Simulation summary

GW (G0W0@PBEsol) predicts that ordered Al0.75In0.25P [Amm2, orthorhombic] (ε_[100] = +2.25%, uniaxial) has a calculated band gap of 2.15 eV.

SevenNet-l3i5 (machine-learned potential) gives VFePd3Ni3 [P-4m2, tetragonal] a G_Hill of 61.23 GPa, a Young's modulus (Voigt–Reuss–Hill average) of 162.8 GPa, an elastic tensor component C11 of 216.2 GPa, an elastic tensor component C12 of 129.0 GPa, an elastic tensor component C13 of 129.7 GPa and an elastic tensor component C33 of 221.7 GPa.

DFT-PBEsol predicts that BAl7N8 [Cm] has a V/N of 9.9 Å^3/atom.

DFT-PBE predicts that ordered Mg0.5Zn0.5O [Pm, monoclinic] has a V/N of 12.3 Å^3/atom.

DFT-PBE gives ordered InAl0.5Ga0.5O3 [R3, rhombohedral] an electron effective mass of 0.22 m_0.

PET-OMat-S (machine-learned potential) predicts that ZnAl2ZrN4 [Pm, monoclinic] has a G_Hill of 73.40 GPa, a Young's modulus (Voigt–Reuss–Hill average) of 190.7 GPa, a Poisson's ratio (Hill) of 0.299, a polycrystalline longitudinal sound velocity of 7.530 km/s, a S-wave velocity of the polycrystalline material of 4.033 km/s and a θ_D from the mean sound velocity of 581.5 K.

DFT-PBE gives tantalum pentoxide [Pmm2, orthorhombic] ((001) biaxial strain, ε_∥ = +2%, ε_⊥ = 0) a ⟨d_NN⟩ of 1.966 Å, a shortest Ta–X distance (X in the first shell) of 1.931 Å and a largest Ta–ligand distance in the first coordination shell of 2.600 Å.

rev-vdW-DF2 predicts that lutetium nickel borocarbide [I4/mmm, tetragonal] (ε_[110] = +1.5%, uniaxial) has a DOS near E_F (about ±0.2 eV) of 0.488 states/eV per atom.

In the lab, ZnO (F-43m) shows a = 4.463 Å (zinc blende). In the lab, ZnO (zincite, P63mc) shows a density of 5.6 g/cm³. DFT-PBE gives B3 zinc oxide an a of 4.613 Å, a theoretical density of 5.508 g cm⁻³ and a ⟨d_NN⟩ of 1.997 Å.

DFT-r2SCAN predicts that lanthanum monosilicide [Cmcm, orthorhombic] has a DOS near E_F (about ±0.2 eV) of 0.822 states/eV per atom and an average Fermi velocity of 3.306 10⁵ m/s.

DFT-r2SCAN predicts that AgCu3Ni2Sn2 [Pmm2, orthorhombic] (ε_[100] = -0.75%, uniaxial) has a DOS near E_F (about ±0.2 eV) of 0.422 states/eV per atom, a strain energy of 0.280 meV/atom and a σ (uniaxial, tension positive) of -0.461 GPa.

DFT-PBE gives Sc5InN6 [P2/m, monoclinic] (ε_[010] = +2%, uniaxial) a calculated band gap of 0.51 eV.

rVV10 predicts that GeBi3SbTe7 [P3m1, trigonal] ((0001) biaxial strain, ε = -2.25%) has a reciprocal of the direction-averaged inverse hole effective mass of 0.094 m_0, a strain energy of 7.189 meV/atom and a mean in-plane stress (negative in compression) of -1.536 GPa.

Tersoff (force field) predicts that zinc-blende SiGe [F-43m] (+1% uniaxial strain along [111]) has a lowest optical-branch frequency at the BZ center (negative for an imaginary mode) of 438.4 1/cm.

DFT-PBEsol predicts that rock-salt rubidium hydride [Fm-3m, cubic] ((001) biaxial strain, ε = +0.75%) has a lowest optical-branch frequency at the BZ center (negative for an imaginary mode) of 416.5 1/cm.

SCAN gives a 2D slab of tin diselenide an IP of 6.33 eV.